Simulation summary

Crystal	Symmetry	Theory	ΔH<sub>f</sub> [eV atom⁻¹]
CaCl<sub>2</sub>F<sub>8</sub>	#97	DFT-r2SCAN	-1.59